Computed values

corundum (alumina), Ca-N pair (Ca_Al–N_O), charge +1, spin 1/2, about C1 symmetry, nucleus: Al with 6 O at 1.80 to 2.03 Å, 3.47 Å from the atom with the most spin by HSE06 hybrid DFT (remark: this charge is never the stable one; the isotropic part lacks core polarization) => ²⁷Al isotropic hyperfine coupling constant -5.07 MHz, ²⁷Al anisotropic hyperfine constant b (A∥ = a + 2b) 1.20 MHz
wurtzite AlN (P63mc), Ge on Al's site next to Mg on Al's site, charge -1, spin 1/2, about C1 symmetry, nucleus: Al with 4 N at 1.84 to 1.90 Å, 3.22 Å from the atom with the most spin by DD-PBE0 on HSE06 geometries (remark: this charge is never the stable one; the isotropic part lacks core polarization) => ²⁷Al isotropic hyperfine coupling constant 22.3 MHz, ²⁷Al anisotropic hyperfine constant b (A∥ = a + 2b) 2.13 MHz